formula & method & remark & surface reaction energy ΔE, each adsorbate in its own cell [eV] \\
\hline
CH$_2$C_ads → CHC_ads + H_ads on aluminum-terminated Al$_3$Ta(110) & r²SCAN+rVV10//rev-vdW-DF2 & not checked against measurements & 0.82 \\